[r2SCAN+rVV10] C14H12O10Pb2S2 in #14: mean Bader charge (Pb) = 1.57 e, mean Bader charge (H) = 0.08 e, mean Bader charge (C) = 0.19 e, mean Bader charge (O) = -1.35 e, mean Bader charge (S) = 3.39 e
[DFT (r2SCAN)] SrAuZn2Si in I4mm: formation energy = -0.49 eV per atom
[r2SCAN+rVV10] CsPuSnI6 in #149: magnetisation = 0.13 T
[r2SCAN+rVV10] TlGaZrCl6 in #163: quadrupole coupling size (Cl) = 9.63 MHz, highest NQR line (Cl) = 5.49 MHz
[DFT (r2SCAN)] ScHfCoRu in #216: states at the Fermi level per eV per atom of its element (Sc 3d) = 0.17, states at the Fermi level per eV per atom of its element (Hf 5d) = 0.25, states at the Fermi level per eV per atom of its element (Co 3d) = 0.18, states at the Fermi level per eV per atom of its element (Ru 4d) = 0.22
[DFT (r2SCAN)] Sc3Au4Ge2Si2 in #71: states at Fermi level with spin-orbit coupling = 0.21 per eV per atom
[r2SCAN+rVV10] Cs3Ca2H7 in Cmmm: electron effective mass = 0.64 electron masses
[DFT (r2SCAN)] VRu2Ir in #40: log moment slope with log volume = 7.94, hydrostatic bulk modulus = 306 GPa
[hybrid DFT (HSE06)] PdNTe in P21/c: theoretical band gap with spin-orbit coupling = 0.00 eV
[DFT (r2SCAN)] Mn2Ni3Pt2 in #12: formation energy = -0.33 eV per atom
[r2SCAN+rVV10] C10H10CdCl2N2 in #14: elastic constant (C11) = 26.0 GPa, elastic constant (C12) = 8.9 GPa, elastic constant (C13) = 9.0 GPa, elastic constant (C22) = 27.0 GPa, elastic constant (C23) = 13.0 GPa, elastic constant (C33) = 31.8 GPa
[hybrid DFT (HSE06)] C14H16NiO2P2Se4 in #2: theoretical least direct gap = 3.02 eV, theoretical band gap with spin-orbit coupling = 2.89 eV
[r2SCAN+U] Li2CuCl4 in C2/m: formation energy = -1.49 eV per atom
[DFT (r2SCAN)] Mg2PdBi in #123: interband ε2 (0.5 eV) = 92, interband ε2 (0.75 eV) = 66, interband ε2 (1 eV) = 36, interband ε2 (1.25 eV) = 33, interband ε2 (1.5 eV) = 24, interband ε2 (2 eV) = 9.1
[DFT (r2SCAN)] SrMgZn2F8 in #65: energy above hull = 78 meV/atom, cohesive energy = 4.36 eV/atom, density = 4.19 g/cm³
[DFT (r2SCAN)] LiCuGa2S4 in #82: electron density of states mass = 0.26 m_e, effective density of conduction states at 300 K = 3.3e+18 per cm³, distance to the next conduction band = 0.68 eV, hole mass = 1.6 m_e, hole density of states mass = 2.1 m_e, effective density of valence states at 300 K = 7.6e+19 per cm³
[hybrid DFT (HSE06)] NaLi2NpBr8 in P-1: theoretical least direct gap = 1.23 eV
[DFT (r2SCAN)] Hf6PdC4 in #63: electrons per atom (filled shells, Hf 5d) = 2.8, electrons per atom (filled shells, Pd 4d) = 9.1, band centre from the Fermi level (filled shells, Pd 4d) = -4.09 eV, electrons per atom (filled shells, C 2p) = 3.4, band centre from the Fermi level (filled shells, C 2p) = -3.10 eV
[r2SCAN+rVV10] Rb2Pd4U6Se17 in P4/mnc: field gradient Vzz (Rb) = 1.69 ×10²¹ V/m², field gradient's asymmetry (Rb) = 0.00, quadrupole coupling size (Rb) = 5.46 MHz, highest NQR line (Rb) = 2.73 MHz
[DFT (r2SCAN)] Au4GaSn in #12, Mössbauer signal from 119Sn nuclei: isomer shift against CaSnO3 or SnO2 (Sn) = 2.06 mm/s, quadrupole splitting (Sn) = -1.29 mm/s, field gradient Vzz (Sn) = 14.4 ×10²¹ V/m², field gradient's asymmetry (Sn) = 0.69
[DFT (r2SCAN)] YMg3Ir in P21/m: theoretical band gap with spin-orbit coupling = 0.00 eV
[r2SCAN+U] TaV2MoO6 in #146: nearest neighbours (Ta–O) = 1.96 Å, nearest neighbours (V–O) = 2.09 Å, nearest neighbours (Mo–O) = 2.11 Å
[DFT (r2SCAN)] LaRuGe2Si in #107: field gradient Vzz (La) = 2.80 ×10²¹ V/m², field gradient's asymmetry (La) = 0.00, quadrupole coupling size (La) = 13.9 MHz, highest NQR line (La) = 2.98 MHz, field gradient Vzz (Ru) = -1.80 ×10²¹ V/m², field gradient's asymmetry (Ru) = 0.00
[DFT (r2SCAN)] SrGaAl3 in #107: resistivity times mean free path along worst axis = 47.5 ×10⁻¹⁶ Ω m²
[r2SCAN+U+rVV10 shifted to the HSE06 gap] NiFe2Br6Cl2 in #147: refractive index at 589 nm (across c) = 2.20, refractive index at 589 nm (along c) = 2.19
[DFT (r2SCAN)] Hf2NbFe in #123 (remark: metallic, and in good metals electrons carry most of the heat): bulk over shear modulus = 2.42, longitudinal sound speed = 4.28 km/s, transverse sound speed = 2.21 km/s, mean sound speed = 2.47 km/s, Debye temperature = 282 K, minimum lattice thermal conductivity = 0.71 W/(m K)
[DFT (r2SCAN)] Au6Zn8In in #148: bulk modulus = 105 GPa
[DFT (r2SCAN)] CaPd3Pt2 in #191: nearest neighbours (Pd–Pd) = 2.66 Å, nearest neighbours (Pd–Pt) = 2.68 Å, nearest neighbours (Ca–Pt) = 3.08 Å
[r2SCAN+rVV10] RbTbZnTe3 in #63: electron density of states mass = 0.97 m_e, effective density of conduction states at 300 K = 2.4e+19 per cm³, distance to the next conduction band = 0.22 eV, hole mass = 0.44 m_e, hole density of states mass = 0.73 m_e, effective density of valence states at 300 K = 1.6e+19 per cm³
[DFT (r2SCAN)] Ca2Cu3Ga6 in P-62m (remark: metallic, and in good metals electrons carry most of the heat): bulk over shear modulus = 2.02, longitudinal sound speed = 4.62 km/s, transverse sound speed = 2.52 km/s, mean sound speed = 2.81 km/s, Debye temperature = 319 K, minimum lattice thermal conductivity = 0.78 W/(m K)
[DFT (r2SCAN)] NiPt12Cu3 in #123: formation energy = -0.13 eV per atom
[hybrid DFT (HSE06)] YFe2Br8 in #8: sizes of the largest moments within atomic spheres (Fe) = 3.89 μB, sizes of the largest moments within atomic spheres (Br) = 0.20 μB